{"formula": "orthorhombic SnSO", "sg": "P2_12_12", "xc": "SCAN+rVV10", "calculated band gap [eV]": 0.00}
{"formula": "tetragonal TaPO5", "sg": "P4/nmm", "case": "at p = 10 GPa", "xc": "HSE12s", "calculated band gap [eV]": 5.60}
{"formula": "LiLa2C3O9F", "sg": "P-6m2", "xc": "HISS", "calculated band gap [eV]": 6.89}
{"formula": "rhombohedral HgZnSSe", "sg": "R3m", "case": "(0001) in-plane biaxial strain of -1.5%", "xc": "r2SCANh", "calculated band gap [eV]": 0.61}
{"formula": "Ta2O5", "sg": "Cmmm", "case": "+1.6% biaxial strain in the (010) plane", "xc": "DD-RSH-CAM", "calculated band gap [eV]": 4.37, "experiment": "unstrained Ta2O5 (phase not stated): band gap 3.85 eV (crystalline)"}
{"formula": "Au2Cd3", "sg": "P-3m1", "xc": "HSE06", "calculated band gap [eV]": 0.00}
{"formula": "trigonal FrAu3S2", "sg": "P-3m1", "xc": "PBEsol0", "calculated band gap [eV]": 3.53}
{"formula": "GeSi7", "sg": "R3m", "xc": "PBE0", "calculated band gap [eV]": 1.77}
{"formula": "trigonal Pt3SSe3Te2", "sg": "P3m1", "xc": "HSE06+D3(BJ)", "remark": "doubtful: it relaxed to a cell whose proportions differ from the given one's by over 8%", "calculated band gap [eV]": 0.00}
{"formula": "orthorhombic Zr4N3", "sg": "Cmmm", "xc": "vdW-DF2", "calculated band gap [eV]": 0.00}
{"formula": "matlockite-type SrFI", "xc": "AK13", "calculated band gap [eV]": 6.06}
{"formula": "monoclinic Cu3Al2NiO6", "sg": "C2/m", "xc": "HSE06", "calculated band gap [eV]": 0.00}
{"formula": "rhombohedral MgPb3Se3Te", "sg": "R3m", "case": "with the lattice vectors of CdPb3Se3Te", "xc": "r²SCAN", "calculated band gap [eV]": 1.47}
{"formula": "Ca6Se4S", "sg": "C2", "xc": "HSE06", "calculated band gap [eV]": 0.89}
{"formula": "CaLaPdCu", "sg": "F-43m", "xc": "HSE12", "calculated band gap [eV]": 0.00}
{"formula": "BaSr3Te4", "sg": "P4/mmm", "xc": "rev-vdW-DF2", "calculated band gap [eV]": 1.57}
{"formula": "triclinic Cu2GaAlSeS3", "sg": "P1", "xc": "RS-DDH", "calculated band gap [eV]": 2.35}
{"formula": "BaYSb", "sg": "P4/nmm", "xc": "HSE06", "calculated band gap [eV]": 0.00}
{"formula": "tetragonal SnSi9", "sg": "I-4", "xc": "B1WC", "calculated band gap [eV]": 1.26}
{"formula": "Zr2S", "sg": "P-3m1", "xc": "HSE12s", "calculated band gap [eV]": 0.00}
{"formula": "HfTaIn4", "sg": "P4/mmm", "case": "-1% biaxial strain in the (001) plane", "xc": "HSE06", "calculated band gap [eV]": 0.00}
{"formula": "Sc4YAlN6", "sg": "Amm2", "xc": "r²SCAN", "calculated band gap [eV]": 0.60}
{"formula": "orthorhombic tungsten trisulfide", "sg": "Imma", "xc": "HSE06", "calculated band gap [eV]": 0.00}
{"formula": "trigonal Cd4Zn2Se5Te", "sg": "P3m1", "xc": "HISS+SOC", "calculated band gap [eV]": 0.78}
{"formula": "tetragonal Si2CGe", "sg": "P-4m2", "xc": "WC", "calculated band gap [eV]": 0.00}
{"formula": "BaSrBi2S5", "sg": "Cm", "xc": "HSE06", "calculated band gap [eV]": 2.06}
{"formula": "antiperovskite Mg3NAs", "sg": "Pm-3m", "xc": "DD-r2SCANH", "calculated band gap [eV]": 2.53}
{"formula": "orthorhombic BaCd2S3", "sg": "Immm", "case": "with the lattice vectors of BaSr2S3", "xc": "HSEsol", "calculated band gap [eV]": 1.22}
{"formula": "monoclinic CsKWO2F4", "sg": "Cm", "xc": "r²SCAN", "calculated band gap [eV]": 3.30}
{"formula": "monoclinic Mg2Si2PSb3", "sg": "C2", "xc": "r2SCAN+rVV10", "calculated band gap [eV]": 1.06}
{"formula": "HfZrMo2", "sg": "Fm-3m", "xc": "LDA", "calculated band gap [eV]": 0.00}
{"formula": "tetragonal KRh2P2", "sg": "I4/mmm", "xc": "HISS", "calculated band gap [eV]": 0.00}